Task: estimate the rev-vdW-DF2 result for atomic chlorine occupying a subsurface interstice of the stepped Ru(10-15) facet (1.0 Cl/nm², most stable site at a depth of 2.15–4.3 Å) (remark: this method missed its lab check on pure metals; metastable, as a structure with a displaced host atom lies over 1 eV lower).
Answer: reaction energy for HCl(g) → Cl(absorbed) + ½ H2(g) (negative if exothermic) 6.87 eV and ΔE vs. Cl(ads) 8.89 eV

Q: What does PBEsol on r2SCAN geometries give for silicon-site osmium (OsSi) in Si2Zr (space group #63) (most stable of the symmetry-inequivalent sites, chemical-potential limits from the pure elements or the onset of spontaneous vacancies, other compounds neglected) (remark: not checked against measurements)?
A: The defect formation energy of dissolved Os, Zr-rich chemical potentials, bulk Os reference is 0.38 eV and the defect formation energy of dissolved Os, Si-rich chemical potentials, bulk Os reference is 1.52 eV.

Q: What does RPBE//r2SCAN+rVV10 give for the reaction O-H* + TiCl4 → O-TiCl3* + HCl (first ligand exchange) on GaN(0001), with OH on three in four of the top Ga atoms and H2O on the rest (1.05 nm² cell) (remark: r2SCAN+rVV10 missed its lab check on barriers; a higher saddle may lie on the way; other bonds change too; the polar slab has an unscreened field; the saddle may be that of another motion)?
A: The forward reaction barrier from the adsorbed state is 1.11 eV, the apparent barrier referenced to separated reactants is 1.23 eV, the reverse activation barrier, largest minimum-to-saddle rise is 1.15 eV and the overall reaction barrier, maximum energy rise from any state to a subsequent state, including product desorption is 1.23 eV.

Q: What does r2SCAN+rVV10//rev-vdW-DF2 give for the elementary step CHCHCCHCH* + O* → CHCHCCHC* + OH* on Ir(100) (remark: the same calculation in rev-vdW-DF2 missed its lab check; a lower minimum lies just before the saddle)?
A: The reaction barrier referenced to the separately adsorbed reactants is 0.68 eV.

Task: estimate the ωB97M-V//r2SCAN+rVV10 result for the reaction Al(CH3COO)* + 2 F* → AlF2(CH3COO)(g) at the added Al atom (originally bonded to 5 F) on defective α-AlF3(01-12) surface with one AlF3 added as an ad-unit (1.92 nm² surface cell) (remark: not checked against measurements; a state may be metastable).
Answer: E_des of the etch product 3.36 eV

Task: estimate the HSE06 result for cadmium-site zinc (ZnCd) in CdTe (chemical potentials referenced to the elemental phases) (remark: not checked against measurements).
Answer: formation energy with the Fermi level at midgap -0.06 eV, q minimizing the formation energy E_f(q) at E_F = E_g/2 above the VBM 0.00 e and E_form at the VBM (q = 0) -0.06 eV

Q: What does r2SCAN ΔSCF on r2SCAN+rVV10 geometries give for a Cl atom (in Cl3Ti; bonded to Ti, and to Zr of the surface; Cl-Ti 2.36 Å, Cl-surface Zr 2.72 Å) of the adsorbed product of the step O-H* + TiCl4 → O-TiCl3* + HCl on hydroxylated (-111) surface of monoclinic ZrO2 with 4.5 bridging OH groups per nm² (areal coverage of 0.75 per square nanometer) (remark: its lab check passed, but had no case like this; the product may have lower forms)?
A: The Cl 2p3/2 binding energy (referenced to the vacuum level of the adsorbate-free surface, calibrated to one measured line) is 203.91 eV.

Q: What does r2SCAN give for the carbon-hydrogen pair (C_As–H_i) in AlAs (charge 0, C3v symmetry, local vibrational mode: the 7th highest of 9, in a phonon gap)?
A: The mode kinetic energy fraction on the defect C is 0.20, the fraction of the mode's kinetic energy on an Al atom 2.02 Å from the defect's C (largest fraction among 3 such atoms) is 0.15, the kinetic energy distribution (KED) fraction for the 2nd most contributing of 3 Al atoms located 2.02 Å from the defect C is 0.15, the mode kinetic energy fraction on Al at 2.02 Å from the defect C atom (3rd highest value among 3 such neighbors) is 0.15, the squared amplitude of the normalised mass-weighted eigenvector on a nearby As atom (highest value among 3 such atoms) is 0.07 and the mode kinetic energy fraction on the 2nd-largest contributor of 3 nearby As atoms is 0.07.

Q: What does r2SCAN+rVV10 on rev-vdW-DF2 geometries give for an ordered monolayer of the carboxylic acid C12H24O2 (R-COOH → RCOO* + ½ H2, R = undecyl) on clean rhodium (111) surface (areal density 5.36 nm⁻², 1-molecule supercell) (remark: this kind of calculation missed its lab check; such changes were mostly too negative)?
A: The work-function modification Δϕ due to the coating is -1.69 eV.

Task: estimate the r2SCAN molecular dynamics result for a recoiling O atom in Si2N2O (sinoite structure, axes c < b < a, bonded to 2 Si, 200-atom cell at 0 K, kicked about 3° off [100], 18° from pointing at a bonded neighbour, on a line that passes 0.5 Å from the Si atom 1.6 Å ahead, one trajectory after a recoil of 35.7 eV).
Answer: number of surviving N vacancies 0.00, number of surviving O vacancies 1, number of surviving Si vacancies 0.00, number of displaced atoms remaining (interstitial, off-site or antisite) 1, like-atom replacement count 0.00 and final distance of the primary recoil atom from its original lattice site 2.8 angstrom

Q: What does TASK on r2SCAN geometries give for the P63mc phase of GaN incorporating 1.2×10²¹ Cl atoms per cm³ in place of 2.78% of its N atoms (periodic charge-neutral doping, pristine r2SCAN lattice constants, SOC not included) (remark: the same calculation in HSE06 missed its lab check)?
A: The ΔE_BM (pristine host, rigid-band model, equal electron density) is 2.112 eV, the optical effective mass of the undoped host in the rigid-band approximation at the same electron concentration is 0.574 m_0 and the rigid-band unscreened plasma energy of the pristine host at equal electron density is 2.42 eV.

Q: What does HSE06 ΔSCF on r2SCAN+rVV10 geometries give for a Cl atom (in Cl4Si2; bonded to Si; one of 4 alike) of the adsorbed product of the step O-H* + O-Si(SiCl3)Cl2* → (O)2Si(SiCl3)Cl* + HCl (earlier: Si2Cl6 binds at O-H and loses Cl as HCl; SiCl3 = trichlorosilyl) on dimerized Si(100) (2×1) fully covered by OH/H pairs, one per dimer, with the OH groups in line along one side of the row (areal coverage of 0.85 per square nanometer) (remark: its lab check passed, but had no case like this; the surface is metastable, as it has a lower form; the product may have lower forms)?
A: The Cl 2p3/2 binding energy (referenced to the vacuum level of the adsorbate-free surface, calibrated to one measured line) is 204.84 eV.

Task: estimate the PBEsol result for randomly distributed substitutional Sn on Al sites in AlNi (space group #221) (c = 11.8/100 per lattice site, or 24% relative to Al sites only).
Answer: closest Sn···Sn contact 2.93 angstrom, shortest Sn–Al distance 2.83 angstrom, shortest Sn–Ni distance 2.51 angstrom, closest Al···Al contact 2.77 angstrom, shortest Al–Ni distance 2.37 angstrom and closest Ni···Ni contact 2.67 angstrom

Q: What does optB88-vdW//rev-vdW-DF2 give for the reaction 2/3 ScSi(s) + SiH2Cl2(g) → 2/3 ScCl3(s) + 5/3 Si(s) + H2(g) (remark: not checked against measurements)?
A: The reaction energy (electronic) is -2.21 eV, the ΔG_rxn (200 °C, each gas at 1 bar) is -1.95 eV, the ΔG_rxn (300 °C, each gas at 1 bar) is -1.89 eV and the ΔG_rxn (400 °C, each gas at 1 bar) is -1.84 eV.

Q: What does r2SCAN+rVV10 give for the etch step (*Ge)(*Si)(*SiF)GeF + H(g) → (*Ge)(*Si)GeHF + *SiF• (H• breaking the Ge-Si dimer bond, from the Ge side) on Si0.5Ge0.5(100)-(2×1):F (one F per dimer atom) (at a site with one Ge that starts bonded to F at 1.75, Si at 2.40, Si at 2.47 and Ge at 2.44 Å, whose 2.47 Å bond breaks, 1.22 nm² cell) (remark: not checked against measurements; one random arrangement of the alloy)?
A: The energy of reaction from isolated reactants to product at the most favorable site sampled is -1.48 eV.

Q: What does r2SCAN give for an In atom (bonded to 5 O; 2.87 Å from the defect) at an O vacancy (charge 0; the missing O was bonded to 2 In and 2 Ga; nearest metals In at 2.0 Å, Ga at 2.0 Å, Ga at 2.4 Å, In at 2.9 Å and In at 3.4 Å) in amorphous In-Ga-O with In:Ga = 1:1 (remark: not checked against measurements; a learned potential made the glass; with the core hole its sign may differ)?
A: The In 1s BE shift (initial state only) vs. mean In BE of the defect-free film is -0.12 eV and the initial-state In 1s core-level shift (CLS) from the same atom's binding energy in the pristine structure is -0.02 eV.

Task: estimate the r2SCAN result for a Ga atom (neighbours O at 1.80, 1.81 and 1.86 Å; nearest metal Ga at 2.62 Å; 1.92 Å from the defect) with the most spin in its sphere at an O vacancy holding one H (charge 0; as H on metal; the missing O was bonded to 2 Ga and 1 Zn; nearest metals Ga at 1.6 Å, Ga at 1.9 Å, Zn at 2.3 Å, Ga at 3.0 Å and Ga at 3.3 Å) in amorphous Ga-Zn-O with Ga:Zn = 5:1 (remark: not checked against measurements; a learned potential made the glass; this method's Ga and In couplings were 30 to 70% too small in two measured radicals; the isotropic part lacks core polarization; this form is never the stable one in HSE06).
Answer: isotropic hyperfine parameter for ⁶⁹Ga 1397 MHz, ⁶⁹Ga hyperfine tensor principal component with the smallest absolute value 1328 MHz, principal ⁶⁹Ga hyperfine coupling constant of intermediate magnitude 1331 MHz and principal value of A(⁶⁹Ga) with the largest magnitude 1530 MHz

Task: estimate the HSE06 ΔSCF on r2SCAN geometries result for the calcium-zirconium pair (CaGa–ZrGa) in beta-Ga2O3 (charge 0, on the Ga site with 6 O at 1.94 to 2.07 Å, atom: Zr with 6 O at 1.96 to 2.19 Å, part of the defect) (remark: such values missed their lab check, which had only other elements).
Answer: Zr 3d BE shift referenced to the zirconium-on-gallium defect with charge +1 -0.63 eV

Task: estimate the r2SCAN+rVV10 result for a shorted capacitor of polar (Pca21) Hf0.5Zr0.5O2 (001) between Hf-ended HfN(111) electrodes (8 cation planes thick, ordered alloy, rock-salt HfN strained to fit the film, abrupt single-domain model, polarization counted from cubic fluorite, polarized from bottom to top, with one O moved from the film's outermost layer into the electrode at the top interface, one per 79 Å², neutral cell, planes counted from the interface that the polarization points away from) (remark: not checked against measurements; the electrode is strained by up to 5.3%; the film became distorted at an interface).
Answer: mean cation Bader charge q_Bader in cation plane 7 2.41 e and mean cation Bader charge q_Bader in cation plane 8 1.87 e

Task: estimate the r2SCAN+rVV10//rev-vdW-DF2 result for SiH2I2 adsorbed on I-precovered (6.5 nm⁻²) Si-terminated TaSi2(10-12) (surface cell area 1.53 nm²) (remark: the same calculation in rev-vdW-DF2 missed its lab check on clean surfaces; the surface itself rearranges; an adsorbed state may be short-lived; it may split as it lands; the search may have missed a lower arrangement of the layer; it binds differently on the clean surface).
Answer: adsorption energy penalty vs. the clean surface (positive = weaker binding) 0.59 eV

Q: What does DD-r2SCAN give for Ga on Si's site next to S on O's site in α-quartz SiO2 (space group P3221) (in its lowest form at each charge) (remark: depends on the cell's size; not checked against measurements)?
A: The pressure coefficient of the (+1/0) transition level relative to the valence band maximum is 203 meV/GPa and the pressure dependence of the (+1/0) level depth below E_C, d(E_C − E_T)/dP is -74 meV/GPa.

Task: estimate the HSE06 on r2SCAN geometries result for an In atom (bonded to 5 O and 1 H; to 6 O without the defect; 2.08 Å from the defect) at an O vacancy with one H 2.5 Å away (charge -1; as H on metal; the missing O was bonded to 3 In; the metals nearest to the vacant site are In at 1.9 Å, In at 2.2 Å, In at 2.4 Å, In at 2.5 Å and Ga at 3.6 Å) in amorphous indium gallium zinc oxide with an atomic ratio of In:Ga:Zn = 5:1:6 (remark: such values missed their lab check, which had only other elements; a learned potential made the glass; it may ionize in a larger cell; metals trap two of the electrons, and in HSE06 such forms are almost never as stable as charge +1; includes a lasting rearrangement of the glass).
Answer: ¹¹⁵In NQCC (C_Q) 260 MHz

Q: What does ωB97M-V//ωB97X-D3(BJ) give for the gas-phase protolysis SiCl3OCH3 + CH3OH → SiCl2(OCH3)2 + HCl?
A: The Eckart-barrier tunneling enhancement factor at the highest saddle point at 100 °C is 1, the Eckart-barrier tunneling enhancement factor at the highest saddle point at 200 °C is 1, the Eckart-barrier tunneling enhancement factor at the highest saddle point at 300 °C is 1 and the Eckart-barrier tunneling enhancement factor at the highest saddle point at 400 °C is 1.

Q: What does DD-PBE0 on HSE06 geometries give for the aluminum-lanthanum pair (AlHf–LaHf) in HfO4Zr (space group #7) (polar orthorhombic phase, Hf and Zr in alternate (001) planes, charge -1, spin 1/2, about C1 symmetry, nucleus: Zr with 7 O at 2.06 to 2.29 Å, 3.55 Å from the atom with the most spin) (remark: this charge is never the stable one; the isotropic part lacks core polarization)?
A: The Zr-91 spin-dipolar hyperfine constant A_dip (A∥ = A_iso + 2A_dip) is -0.46 MHz.

Q: What does r2SCAN molecular dynamics give for the recoil ejection of S from the surface of initially bare Mo(100), then modified (added S: 5.1 per nm²) (kick along the outward normal to the S atom, which has 5 S-Mo bonds to the surface and is outermost, 0.79 nm² cell at 0 K, one trajectory after a recoil of 7.471 eV)?
A: The ΔE_pot at 96.02 fs is 6.73 eV.

Task: estimate the r2SCAN+rVV10 on rescaled r2SCAN geometries result for B bound to the P vacancy in MoP (space group #187) (relative to the defect-free crystal, B adjacent to 6 Mo, B2H6 as B source and H2 as by-product, pure P as reservoir for the removed P) (remark: not checked against measurements).
Answer: energy of solution ΔE_sol (ZPE not included) 1.30 eV and ZPE-corrected solution energy (ZPE from r2SCAN) 0.94 eV

Q: What does r2SCAN+rVV10 give for the etch step (*Ge)(*GeH)Ge(OH)2 + H2O(g) + NH3(g) → (*Ge)Ge(OH)3 + *GeH2 + NH3(g) (H2O breaking the Ge-Ge chain bond, with NH3 as the proton's relay; once the site has reacted with 1 H2O) on hydrogen-terminated germanium (110) with one Ge-H bond per top-layer atom (1.36 nm² surface cell) (remark: this method missed its lab check on barriers)?
A: The ΔE‡ relative to the adsorbed reactants is 1.65 eV, the ΔE‡ measured from the separated reactants is 0.64 eV and the reverse activation energy relative to the adsorbed products is 0.41 eV.

Task: estimate the ωB97M-V/SMD//B3LYP-D4 with no outer waters result for [WO(C2H3O2)(OH)2(H2O)2](aq) (distorted octahedral, doublet, ligand bound by 1 carboxyl O; ligand, in any protonation state: acetate).
Answer: spin population at the W center 0.97

Q: What does binary-encounter-Bethe (BEB) theory on Hartree-Fock orbitals with an ωB97M-V threshold give for gaseous AlH2(CF3) (name: dihydrido(trifluoromethyl)aluminium) (remark: not checked against measurements)?
A: The total electron-impact ionization cross section at 12 eV is 0.0464 Å², the total electron-impact ionization cross section at 15 eV is 0.545 Å² and the total electron-impact ionization cross section at 20 eV is 1.72 Å².

Q: What does PBEsol give for polar orthorhombic (Pca21) ZrO2 with Sc on 3.12% of the cation sites and Cl on 1.56% of the anion sites (σ = 0, Zr31ScO63Cl SQS (one configuration), homogeneous P reversal through Pbcm, O anions traversing the metal planes) (remark: not checked against measurements)?
A: The polarization switching barrier is 119.8 meV per formula unit, the ΔE(reversed − initial), same dopant site occupancy is 0.0 meV per formula unit and the spontaneous polarization P_s (half the switched charge along c) is 63.9 μC/cm².

Task: estimate the result of a mean-field microkinetic model on RPBE//rev-vdW-DF2 (worse than guessing on published processes) for thermal ALD MoSi2 from MoO2Br2 + SiH3CH3 (in that order) on Mo/Si-terminated tetragonal MoSi2(110) (doses: 10 Pa for 2 s then 100 Pa for 10 s, with 5 s purges) (remark: this model missed its lab check; saturation is unsure, as dense layers rebuild the surface; self-limited growth, with solid C favoured).
Answer: net Mo growth per cycle at 300 °C 0.26 atoms/nm² and net Si growth per cycle at 300 °C 0.52 atoms/nm²

Q: What does HISS give for N_Si–H complex near the SiO2/Si(001) interface (model 3) (Si side of interface 1, d = 3.9 Å) (remark: one site in one model; shallow levels aren't counted)?
A: The stable charge state throughout the Si band gap is 0.00 e.